DFT results

crystal; space group; theory; remark; mixing energy relative to Ru2ZnGe and Fe2ZnGe in the P4/mmm structure [meV/atom]
tetragonal Zn2RuFe3Ge2; I4mm; PBE; doubtful: the cell and its end members may not have kept one structure; -2.635